DFT results

cubic BaCa₃Pd [Pm-3m] | r2SCAN | L* (CIELAB colour) 76 | a* value 5 | color parameter b* -1 | CIELAB chroma C* 5